Simulation summary

Crystal & Method & Remark & Shortest bond from adsorbate O to surface Ir [Å] & Longest O-O bond length within the adsorbate [Å] \\
\hline
O3 adsorbed on Ir(111) & rev-vdW-DF2 & some starts fell apart, so it may be short-lived & 1.96 & 1.44 \\